Computed values

According to r²SCAN, of the electrons alone, at long wavelengths, CuNa2P (space group Cmcm, orthorhombic) has an index of refraction of 2.960 and a birefringence of 1.119.
At the r²SCAN, of the electrons alone, at long wavelengths level, Na2Be4O5 (space group Cm) shows an index of refraction of 1.617 and a birefringence of 0.018.